Simulation summary

Crystal & Symmetry & System & Theory & E(1+/1-) - E$_{VBM}$ [eV] & E$_{CBM}$ - E(1+/1-) [eV] \\
\hline
ordered Na$_{0.5}$Li$_{0.5}$BNH$_{5}$ & P-1, #2 & O$_\text{N}$, crystallographic site 2i, (x, y, z) = (0.49, 0.22, 0.12) & DFT-HSE06 & 3.01 & 2.55 \\